Simulation summary

Br atom loss from gaseous SiFCl$_{2}$Br to form SiFCl$_{2}$
functional: CCSD(T)//ωB97X-D3(BJ)
remark: not checked against measurements
bond dissociation energy at 0 K: 4.04 eV

TiO$_{2}$:Ge (rutile, 5 Ge_Ti in 8 f.u.), one quasi-random cell, stress-free, space group Immm
functional: HSE06 on r2SCAN+rVV10 geometries
remark: not checked against measurements
theoretical band gap: 3.4 eV

Mo native oxide, modeled as a-MoO$_{3}$ with 4.1 OH/nm², tricarbonyl(trimethylenemethane)ruthenium adsorbed on a full inhibitor layer of (dimethylamino)trimethylsilane (bound by SiMe3(NMe2) + H* → SiC3H9* + C2H7N; 2.7 per nm²), less one molecule per cell,, 1.46 nm² cell, gas at 10 Pa
functional: transition-state theory on rev-vdW-DF2//r2SCAN+rVV10
remark: not checked against measurements; a structure isn't fully relaxed; one patch of a glass that a learned potential made; with estimated vibrations
log10 of the equilibrium fractional coverage by the intact molecule, ignoring reactions (250 °C): -7.3

polar orthorhombic (Pca21) HfO2 with La on 6.25% of the cation sites and Ta on 6.25% of the cation sites, stress-free, one quasi-random Hf28La2Ta2O64 cell
functional: r2SCAN+rVV10
volume per cation site: 33.75 Å³
mean polar displacement of the anions from their fluorite sites: 0.282 Å

c-silicon, interstitial B atom, net spin 0 μB at charge +1 and 1 μB at charge 0
functional: HISS
remark: one charge is never the lowest (negative U); such values missed their lab check
vertical photoionization energy (electron release from charge 0): 1.05 eV
vertical emission energy if radiative (hole capture at charge 0): 0.36 eV

non-crystalline In-Ga oxide of metal composition In:Ga = 1:2, In atom (bonded to 5 O; to 6 O without the defect; 2.93 Å from the defect) at interstitial H (charge -1; as H on metal; nearest metals Ga at 1.5 Å, Ga at 2.1 Å, In at 2.8 Å, Ga at 2.8 Å and In at 2.9 Å)
functional: DFT (r2SCAN)
remark: not checked against measurements; a learned potential made the glass; usually not the lowest form at this charge; without the cell's charged background, about 0.2 eV higher per unit of positive charge; with the core hole its sign may differ
initial-state In 1s binding-energy shift (relative to its element's mean in the defect-free film): 0.29 eV
initial-state In 1s binding-energy shift (relative to the same atom without the defect): -0.07 eV

reaction B(SiH$_{3}$)$_{3}$(g) + e⁻ → B(SiH$_{3}$)$_{2}$(g) + SiH$_{3}$⁺(g) + 2e⁻
functional: ωB97M-V//ωB97X-D3(BJ)
remark: not checked against measurements
thermochemical threshold energy at 0 K: 11.49 eV

Ru + Cs system (two neutral atoms in free space), lowest electronic state found
functional: scalar-relativistic r2SCAN
highest occupied orbital energy (2.4 Å apart): -2.97 eV

detachment of a ligand from Ir(acac)3* to form Ir(acac)2* and acac* on the (211) facet of iridium, acac: acetylacetonate
functional: RPBE//rev-vdW-DF2
remark: this method puts whole depositions too far uphill
reaction energy (each species adsorbed separately): -2.54 eV

zinc-blende GaP (F-43m), vacancy on P's site, charge +1
functional: DFT (r2SCAN)
remark: a lower structure may have been missed; this charge state may not be the stable one
distance from the vacant site to Ga (the 2 nearest Ga): 2.09 Å
distance from the vacant site to Ga (the 3rd to 4th nearest Ga): 2.61 Å

β-Si$_{3}$N$_{4}$(0001) surface with 6.0 NH$_{2}$ and 6.0 NH groups per nm², N atom (in C2H7NSi; bonded to 2 C and Si) of the adsorbed product of the step N-H* + N-SiH(NMe2)2* → (N)2SiH(NMe2)* + HNMe2 (earlier: SiH(NMe2)3 binds at N-H and loses NMe2 as HNMe2), coverage 0.67 per nm²
functional: r2SCAN ΔSCF on r2SCAN+rVV10 geometries
remark: its lab check passed, but had no case like this; the product may have lower forms
core-level N 1s binding energy (from the vacuum level of the adsorbate-free surface, calibrated to one measured line): 402.40 eV
core-level N 1s binding-energy shift (relative to the substrate's own line): 1.98 eV
initial-state part of the N 1s shift (relative to the substrate's own line): 1.26 eV
final-state (screening) part of the N 1s shift (relative to the substrate's own line): 0.72 eV

gas-phase dissociation ZrCp(OH)3⁺ → ZrCp(OH)2⁺ + OH
functional: ωB97M-V//ωB97X-D3(BJ)
remark: not checked against measurements
dissociation energy at 0 K: 2.74 eV

non-crystalline In-Zn oxide of metal composition In:Zn = 1:3, In atom (bonded to 5 O; 3.67 Å from the defect) at an O vacancy (charge +2; the missing O was bonded to 3 In and 1 Zn; nearest metals In at 2.0 Å, In at 2.2 Å, In at 2.6 Å, Zn at 2.8 Å and Zn at 2.9 Å)
functional: HSE06 on r2SCAN geometries
remark: such values missed their lab check, which had only other elements; a learned potential made the glass; includes a lasting rearrangement of the glass
quadrupole coupling C_Q of ¹¹⁵In: 207 MHz

aqueous complex formation ([Cd(H$_{2}$O)$_{7}$]^2+ + C$_{2}$H$_{4}$NO$_{2}$^- = [Cd(C$_{2}$H$_{4}$NO$_{2}$)(H$_{2}$O)$_{4}$]^+ + 3 H$_{2}$O), ligand, in any protonation state: glycinate
functional: ωB97M-V/SMD//B3LYP-D4 with no outer waters
remark: this method missed its lab check; the method's mean absolute error on like measurements is 8.1 log units
log10 of the binding constant at 25 °C: 12.6
standard Gibbs energy of reaction at 25 °C: -72.1 kJ/mol

one W atom in Cu(100) (substitutional site, top surface layer)
functional: rev-vdW-DF2
height of W above the clean surface's top atoms: 0.06 Å
displacement of W from the lattice site: 0.06 Å
distance from W to the nearest Cu: 2.56 Å
Bader charge of W: 0.40 e
largest displacement of a host atom: 0.07 Å

dissociation of adsorbed SiF$_{2}$N(CH$_{3}$)$_{2}$ into adsorbed SiFN(CH$_{3}$)$_{2}$ and an adsorbed F atom on Si-terminated PtSi(011) (axes b < a < c)
functional: r2SCAN+rVV10//rev-vdW-DF2
remark: the same calculation in rev-vdW-DF2 missed its lab check
activation barrier from the adsorbed reactant: 1.04 eV

loss of Br⁻ from GaBr$_{3}$ on gas-phase electron attachment to leave neutral GaBr$_{2}$
functional: PBE0-D3(BJ)//ωB97X-D3(BJ)
remark: not checked against measurements
thermochemical threshold energy at 0 K: 0.18 eV

gas-phase reaction SiH3OCH(CH2N(CH3)2)(CH3) → SiHOCH(CH2N(CH3)2)(CH3) + H2
functional: rev-vdW-DF2//PBE0-D3(BJ)
remark: not checked against measurements
reaction enthalpy at 298 K: 105.7 kJ/mol

copper dialuminide (I4/mcm), unsupported (101) film with a thickness of 0.75 nm, made, 12 atomic layers, both faces Al-terminated and cut 0.34 Å above the next Cu layer, with 4.3 H atoms/nm² adsorbed in an ordered layer on the top face, 300 K, current along [1-1-1]
functional: DFT (r2SCAN)
remark: not checked against measurements
ballistic conductance per width (Fermi level shifted by -0.2 eV): 4.85 G₀/nm
ballistic conductance per width (Fermi level shifted by -0.1 eV): 4.44 G₀/nm
ballistic conductance per width (Fermi level shifted by +0.1 eV): 4.95 G₀/nm
ballistic conductance per width (Fermi level shifted by +0.2 eV): 4.33 G₀/nm

Rh on Ti's site in amorphous TiSi, mean over sites
functional: DFT (r2SCAN)
remark: a learned potential made the glass
Bader charge of Rh: -1.12 e
Bader volume of Rh: 19.0 Å³
magnetic moment of Rh: 0.0 μB
distance from Rh to its nearest atom: 2.38 Å

BCl$_{3}$ on α-cristobalite SiO$_{2}$(101) with 4.9 single silanols per nm², coverage 0.61 per nm², intact
functional: r2SCAN+rVV10
shortest bond from adsorbate B to surface O: 1.57 Å
shortest hydrogen bond (O-H···Cl, from the surface's H to the acceptor): 2.21 Å
largest change in B-Cl bond length on adsorption: 0.110 Å

gaseous SbMe2(tBu)
functional: PBE0-D3(BJ)
dipole moment: 0.76 D
HOMO energy: -6.21 eV
theoretical HOMO-LUMO gap: 5.96 eV
zero-point energy: 507.7 kJ/mol
standard entropy at 298 K: 439 J/(mol K)
harmonic wavenumber of the strongest infrared band: 3014 cm-1

bare (0001) face of ruthenium, tetrakis(dimethylamido)hafnium adsorbed on a full inhibitor layer of pyridine (bound by pyridine → pyridine*; 2.5 per nm²), 1.57 nm² cell
functional: r2SCAN+rVV10
remark: not checked against measurements
molecular adsorption energy (negative if bound): -0.96 eV

hafnium nitride (Fm-3m), vacancy-mediated migration of Zn, on Hf's site, paired with a vacancy of Hf
functional: PBEsol on r2SCAN geometries
remark: the same calculation in r2SCAN missed its lab check
activation energy of diffusion at a fixed vacancy concentration: 3.81 eV